Calculated properties

formula & space group & method & result \\
\hline
orthorhombic Nb$_6$TaAl & Cmmm, No. 65 & PBEsol & near-Fermi-level density of states (DOS, window half-width ≈ 0.2 eV) 1.043 states/eV per atom; polycrystalline shear modulus in the Voigt-Reuss-Hill approximation 53.27 GPa; VRH Young's modulus 145.2 GPa; Poisson's ratio (Voigt–Reuss–Hill average) 0.363; polycrystalline longitudinal sound velocity 5.197 km/s; speed of sound (shear waves, polycrystal) 2.407 km/s \\
tetragonal TiCo$_4$Al$_3$ & I4/mmm, No. 139 & optB88-vdW+SOC & near-Fermi-level density of states (DOS, window half-width ≈ 0.2 eV) 0.647 states/eV per atom; largest atomic spin magnetic moment 0.258 μ_B; largest absolute orbital contribution to an atom's magnetic moment 0.005 μ_B \\